compound & symmetry & method & electric field gradient Vzz at Li [×10²¹ V/m²] & Li quadrupolar asymmetry parameter ηQ & magnitude of CQ(Li) [MHz] & position of the highest-frequency peak in the lithium NQR spectrum [MHz] & electric field gradient Vzz at Ag [×10²¹ V/m²] & Ag quadrupolar asymmetry parameter ηQ \\
\hline
trigonal LiAgPdBr₆ & P-31c & r²SCAN+rVV10 & 0.01 & 0.00 & 0.0099 & 0.005 & -2.02 & 0.00 \\